{"formula": "tetragonal V2Se", "sg": "No. 129", "case": "+2.4% uniaxial strain along [001]", "xc": "TPSS", "calculated E_g [eV]": 0.00}